Simulation summary

AM05 predicts that Ba3ZnCdSb4 in Cm has an enthalpy of mixing ΔH_mix from the C2/m end members Ba3Zn2Sb4 and Ba3Cd2Sb4 of 5.250 meV/atom.